Simulation summary

Crystal; Space group; System; Method; Remark; Result
MgTaRuCo; F-43m, cubic; neutral tantalum vacancy defect, 32-atom supercell, referenced to the pure elements; rVV10; doubtful: it includes the strain energy of another functional's geometry; formation energy 3.87 eV
Ru3CuAl4; P4/mmm, tetragonal; -; GGA-PBEsol; -; density of states within about 0.4 eV of the Fermi level 0.410 states/eV per atom
Pd7Cu; Fm-3m, cubic; neutral copper vacancy defect, 32-site supercell, μ_Pd at the Pd-rich limit; optB88-vdW; doubtful: it includes the strain energy of another functional's geometry; formation energy 1.03 eV
Ag2Cu3In; Cm, monoclinic; -; r2SCAN meta-GGA; doubtful: it relaxed to a cell whose proportions differ from the given one's by over 8%; calculated band gap 0.00 eV